First-principles data

| compound | symmetry | case | method | remark | result |
|---|---|---|---|---|---|
| the aqueous cleavage of the Si-N bond of SiF3-NHSiH3 (a cluster model of silicon nitride) by H3PO4 | - | 1 further explicit water, etchant at 1 mol/L, associative path | LC-ωPBE-D3(BJ)/SMD//B3LYP-D4 | this method missed its lab check | Gibbs energy change ΔG for forming the prereaction complex from the separated reactants at 25 °C 22.0 kJ mol⁻¹; Gibbs free energy of the first transition state (Si-O bond formation) relative to the separated reactants at 25 °C 31.0 kJ mol⁻¹; Gibbs free energy of the first intermediate (adduct) relative to the separated reactants at 25 °C 6.8 kJ mol⁻¹; Gibbs free energy of the second transition state (H transfer) relative to the separated reactants at 25 °C 18.2 kJ mol⁻¹; second-intermediate free energy referenced to the free reactants (adduct, 25 °C) -15.9 kJ mol⁻¹; G(TS3, Si-O forming) − G(separated reactants) at 25 °C -1.7 kJ mol⁻¹ |
| bare 4H-polytype SiC(11-20) | - | O atom (in C2H3O2; bonded to C, and to Si of the surface; one of 2 alike) of reacted acetic acid (split into C2H3O2 (on C and Si) and H (on C)), coverage 0.93 per nm² | PBEsol ΔSCF on r2SCAN+rVV10 geometries | other products may be lower | O 1s binding energy (referenced to the vacuum level of the adsorbate-free surface, calibrated to one measured line) 536.71 eV |
| the gas-phase dissociative ionization e⁻ + Y(NEtMe)2(OH) → Y(NEtMe)(OH)⁺ (rearranged) + NEtMe + 2 e⁻ | - | - | ωB97M-V//ωB97X-D3(BJ) | not checked against measurements | reaction threshold energy from thermochemistry at 0 K 8.65 eV |
| amorphous indium gallium zinc oxide with an atomic ratio of In:Ga:Zn = 2:1:1 | - | O atom (bonded to 3 In and 1 Zn; 3.95 Å from the defect) at an O vacancy (charge 0; the missing O was bonded to 3 In and 1 Zn; nearest metals In at 1.8 Å, Zn at 2.1 Å, In at 2.3 Å, In at 2.3 Å and Ga at 3.3 Å) | LAK on r2SCAN geometries | such values missed their lab check; a learned potential made the glass | C_Q(¹⁷O) -2.82 MHz |
| hydroxylated monoclinic HfO2(001), with 7.6 bridging OH per nm², then modified (OH replaced by Cl: 1.9 per nm²) | - | recoil ejection of HfCl from the surface, kick along the outward normal to the group HfCl as a whole, which has 5 Hf-O bonds to the surface and whose Hf lies 2.25 Å below the highest atom, 1.06 nm² cell at 0 K | HSE06 on r2SCAN geometries | not checked against measurements | energy required to fully detach neutral HfCl without re-optimisation of either fragment 20.47 eV |
| HfZrO4 | Pc | La on Zr's site next to interstitial H, polar orthorhombic phase, Hf and Zr in alternate (001) planes, charge -1, spin 1/2, about C1 symmetry, nucleus: Zr with 7 O at 2.12 to 2.38 Å and 1 H at 2.43 Å, with the most spin | PBEsol on HSE06 geometries | this charge is never the stable one | net unpaired spin inside the atomic Voronoi polyhedron 0.334 electrons |
| gas-phase reaction Mo(NH2)F5 + NH3 → Mo(NH2)2F4 + HF | - | - | transition-state theory with Eckart tunneling on ωB97M-V//ωB97X-D3(BJ) | this method missed its lab check on rates | log10 of the ratio of reaction rate to collision rate at 100 °C in the high-pressure limit -10.9; log10 of the ratio of reaction rate to collision rate at 200 °C in the high-pressure limit -9.7; log10 of the ratio of reaction rate to collision rate at 300 °C in the high-pressure limit -8.9; log10 of the ratio of reaction rate to collision rate at 400 °C in the high-pressure limit -8.3 |
| the gas-phase silylation Rh(CH2CHCH2)3 + Si2Cl6 → Rh(CH2CHCH2)2(SiCl3) + SiCl3CH2CHCH2 | - | - | ωB97M-V//ωB97X-D3(BJ) | - | Eckart tunnelling correction κ for the highest-energy TS at 100 °C 1; Eckart tunnelling correction κ for the highest-energy TS at 200 °C 1; Eckart tunnelling correction κ for the highest-energy TS at 300 °C 1; Eckart tunnelling correction κ for the highest-energy TS at 400 °C 1 |
| aqueous conversion of [Cu(C6H6NO6)(H2O)2]⁻ (octahedral, doublet, ligand bound by 1 amine N and 3 carboxyl O) to [Cu(C6H6NO6)(H2O)2]⁻ (square pyramidal, doublet, ligand bound by 1 amine N and 2 carboxyl O) | - | ligand, in any protonation state: nitrilotriacetate | ωB97M-V/SMD//B3LYP-D4 with no outer waters | not checked against measurements | standard-state Gibbs free energy change (25 °C) 16.9 kJ mol⁻¹ |
| the reaction N2H4* → 2 NH2* on Ir(211) precovered with 1.6 (EtCp) per nm² | - | 1.82 nm² cell | RPBE//rev-vdW-DF2 | any barrier to entering the layer is left out | energy of the activated complex relative to the reactant in the gas phase -0.61 eV |
| elementary step Co(CO)4* → Co(CO)3* + CO* on the Co/Si termination of CoSi(100) in the presence of 13.7 preadsorbed Si atoms/nm² | - | 1.17 nm² cell | harmonic transition-state theory on RPBE//rev-vdW-DF2 | the surface itself rearranges; the saddle has no imaginary mode on a rigid slab; may be too fast, as any rise to the separated fragments isn't counted | log10 of the forward rate constant in s⁻¹ at 200 °C 10.4; log10 of the forward rate constant in s⁻¹ at 300 °C 10.8; log10 of the forward rate constant in s⁻¹ at 400 °C 11.1 |
| the aqueous cleavage of the Si-O bond of Si(OH)2-O in the ring Si(OH)2O(SiH2O)4 (a cluster model of SiO2) by H2PO4⁻ | - | 3 further explicit waters, etchant at 1 mol/L, associative path | PBE0-D3(BJ)/SMD//B3LYP-D4 | this method missed its lab check; the change with temperature is unreliable | lg(k/s⁻¹) per bond from Eyring theory at 80 °C and c(etchant) = 1 mol/L 3.7; lg(k/s⁻¹) per bond from Eyring theory at 160 °C and c(etchant) = 1 mol/L 3.4 |
| In-Zn-O in the amorphous phase (In:Zn at. ratio 2:1) | - | O atom (bonded to 3 In; 2.56 Å from the defect) at an O vacancy holding one H (charge +1; as H on metal; the missing O was bonded to 4 In and 1 Zn; nearest metals Zn at 2.1 Å, In at 2.3 Å, In at 2.3 Å, In at 2.5 Å and In at 2.7 Å) | HSE06 on r2SCAN geometries | such values missed their lab check; a learned potential made the glass | C_Q(¹⁷O) 5.71 MHz |
| amorphous Ga2O3 | - | O atom (bonded to 3 Ga at 1.86 to 1.93 Å), defect-free, quenched sample 8 | r2SCAN with semicore states | such values missed their lab check; a learned potential made the glass | C_Q(¹⁷O) 6.14 MHz |
| H interstitial near the Al2SiO5/GaN(0001) interface | - | 1.8 Å into the GaN from interface 1, the Ga face, (0001), of GaN against Al2SiO5, bonded to 1 N at charge +1, bonded to 1 Ga at charge -1 | HSE06 | one site in one model | net magnetic moment (spin only) in charge state +1 0.00 μ_B; shortest interatomic distance from the H atom to a bonded neighbour, N, charge state +1 1.009 Å; intrinsic atomic orbital (IAO) partial charge of H in charge state +1 0.27 e |
| reactant complex of the gas-phase abstraction Cu(iPr-amd) + O → Cu(CH3CH(CH3)NC(CH2)NCH(CH3)CH3) + OH | - | triplet; iPr-amd: N,N'-diisopropylacetamidinate | r2SCAN-D4//ωB97X-D3(BJ) | not checked against measurements | relative enthalpy at 298 K (vs. separated reactants) -326.4 kJ mol⁻¹ |
| transition state of the gas-phase protolysis SiH(N(CH3)2)3 + PH3 → CH3N(CH3)SiH(PH2)N(CH3)CH3 + HN(CH3)2 | - | singlet path | ωB97X-D3(BJ) | - | imaginary frequency magnitude 161 cm⁻¹; net Hirshfeld charge on the first reactant moiety 0.36 e |
| aqueous [Cr(C3H4N2)2(H2O)4]³⁺ ion | - | octahedral, quartet, ligand bound by 2 ring N, protonated at ring N ×2; ligand, in any protonation state: pyrazole | B3LYP-D4/C-PCM with 12 explicit outer waters | - | average Cr–N(ring) bond length 2.042 Å; average chromium–water bond length 1.990 Å; count of donated hydrogen bonds to outer-sphere water 9; count of accepted hydrogen bonds from outer-sphere water 0.00 |
| a Si dangling bond (backed by two Si and one O) near the interface of HfO2 on Si(001) | - | 0.4 Å into the Si from interface 1, the upper (001) face of Si against HfO2, total charge 0, reaction: Si-H + H′2 → Si-H′ + HH′ | HISS + transition-state theory with a kT/h prefactor | one path at one site in one model; the products have a lower arrangement; the same calculation in HSE06 missed its lab check | base-10 logarithm of the reverse rate constant (s⁻¹) including zero-point energy at 125 °C -13.1; base-10 logarithm of the reverse rate constant (s⁻¹) including zero-point energy at 400 °C -2.2 |
| TiSi | Pnma, orthorhombic | nickel incorporated on the silicon sublattice | optB86b-vdW on r2SCAN geometries | not checked against measurements | dissolution energy of Ni with elemental bulk Ni and Si as reference states 0.82 eV |
| Ru | P6_3/mmc, hexagonal | interstitial hydrogen atom paired with a substitutional sulfur atom on the ruthenium site, 96-site supercell, 2.42 Å apart, sharing no host neighbours, H beside 5 Ru | PBEsol on rescaled r2SCAN geometries | not checked against measurements | E_bind (> 0 attractive, < 0 repulsive) 0.217 eV |
| CdTe (F-43m) with Li on 6.25% of the Cd sites (9.0×10²⁰ cm⁻³) | - | periodic array of neutral dopants, at the undoped r2SCAN+rVV10 lattice, no spin-orbit coupling | TASK on r2SCAN geometries | not checked against measurements | Fermi energy measured down from the top of the valence band in the dopant-free host with as many holes and a uniform neutralizing background 0.198 eV |
| monoclinic (P21/c) ZrO2 with Na on 6.25% of the cation sites and compensating vacancies on 4.69% of the O sites | - | stress-free, one quasi-random Zr30Na2O61 cell | HSE06 | not checked against measurements | shortest lattice parameter of the pseudocubic cell 5.159 Å; intermediate pseudocubic lattice constant 5.198 Å; length of the longest pseudocubic cell edge 5.331 Å |
| amorphous indium gallium zinc oxide with an atomic ratio of In:Ga:Zn = 2:3:1 | - | In atom (bonded to 5 O; 3.64 Å from the defect) at an O vacancy holding one H (charge -1; as H on metal; the missing O was bonded to 2 In and 2 Ga; nearest metals Ga at 1.8 Å, In at 2.4 Å, Ga at 2.5 Å, In at 3.1 Å and In at 3.3 Å) | HSE06 on r2SCAN geometries | such values missed their lab check, which had only other elements; a learned potential made the glass; it may ionize in a larger cell; metals trap two of the electrons, and in HSE06 such forms are almost never as stable as charge +1 | ¹¹⁵In C_Q 211 MHz |
| single chromium adatom at the B-type step edge, with its triangular microfacet, on palladium (111) | - | - | transition-state theory on PBEsol | the same calculation in r2SCAN+rVV10 missed its lab check on barriers; the adatom is metastable, as it's lower once it enters or rearranges the surface | k_edge per path for hopping along the step foot (T = 25 °C) 2.2e+06 s⁻¹; k_edge per path for hopping along the step foot (T = 100 °C) 3.6e+07 s⁻¹; k_edge per path for hopping along the step foot (T = 250 °C) 8.9e+08 s⁻¹; k_edge per path for hopping along the step foot (T = 400 °C) 5.3e+09 s⁻¹ |
| cubic In2O3 | - | molybdenum incorporated on the indium sublattice paired with interstitial fluorine, charge 0, spin 1, on the In site with 6 O at a mean 2.19 Å, about C1 symmetry, nucleus: In with 6 O at 2.11 to 2.21 Å, 3.41 Å from the atom with the most spin | HSE06 | the isotropic part lacks core polarization | ¹¹⁵In HFC tensor principal value closest to zero 72.0 MHz; intermediate-magnitude principal value of the ¹¹⁵In hyperfine tensor 72.2 MHz; largest-magnitude principal value of the ¹¹⁵In hyperfine tensor 74.9 MHz |
| Ti3SiC2 | P63/mmc | Zr on Ti's site, the lowest of the inequivalent sites | optB86b-vdW on r2SCAN geometries | not checked against measurements | dissolution energy of Zr with elemental bulk Zr and Ti as reference states 0.38 eV |
| [Zn(C3H4N2)2(H2O)4]²⁺ = [Zn(C3H4N2)2(OH)(H2O)]⁺ + 2 H2O + H⁺ (aqueous) | - | ligand, in any protonation state: imidazole | r2SCAN-D4/SMD//B3LYP-D4 with no outer waters and a literature proton hydration energy | the same calculation in ωB97M-V/SMD missed its lab check; the method's mean absolute error on like measurements is 4.0 log units | acid ionization constant (pK_a) at 25 °C 5.7 |
| short-circuited W(110)/Pca2_1-ZrO2(001)/W(110) heterostructure | - | 8 cation planes thick, bcc W strained to fit the film, abrupt single-domain model, polarization counted from cubic fluorite, with 1 O added for each outermost cation at its top interface, at the bottom electrode | LDA on r2SCAN+rVV10 geometries | the same calculation in r2SCAN+rVV10 missed its lab check; includes any change in the interface's bonding | change in electron Schottky barrier height on polarization reversal (P away from minus toward the electrode) -0.37 eV |
| amorphous In-Ga-Zn oxide (In:Ga:Zn = 3:1:2) | - | O atom (bonded to 3 In and 1 Ga; 3.52 Å from the defect) at interstitial H (charge -1; as H on metal; nearest metals Zn at 1.7 Å, In at 1.9 Å, In at 2.2 Å, In at 2.8 Å and In at 3.2 Å) | LAK on r2SCAN geometries | such values missed their lab check; a learned potential made the glass; usually not the lowest form at this charge | C_Q(¹⁷O) 4.19 MHz |
| ferroelectric t-PbZr0.5Ti0.5O3(001) (P4mm) between (001)-oriented vanadium plates with no voltage across them | - | 16 cation planes thick, ending in (Zr,Ti)O2 below and PbO above, ordered alloy, bcc V strained to fit the film, single domain, polarized away from the top interface, at the interface that the polarization points away from | r2SCAN+rVV10 | not checked against measurements; the electrode is strained by up to 5.3%; an interface reacted | interlayer spacing between the last cation layer of the film and the first electrode layer 2.33 Å; buckling Δz of the first electrode plane 0.08 Å; electrode Bader charge (half nearest the interface) 9.16 e/nm²; mean O Bader charge (outermost O sites of the film) -1.35 e; Δz_max of the film's O beyond its outermost cations 2.03 Å |
| amorphous TiSi2O6 network | - | reaction Si-O + H2O → Si-OH + H-O of one molecule with one Si-O bond, at one 1.61 Å bond picked as typical, with the attacked Si bonded to 4 O, and the leaving O to 2 Si at an angle of 155° to the bond | r2SCAN+rVV10 | barely checked against measurements; a learned potential made the glass; other bonds change too; probably about 0.2 eV too low, to judge by coupled cluster on molecules; the search is unsure in glasses with a metal | ΔE‡ (relative to the separated gas molecule and glass) 1.15 eV |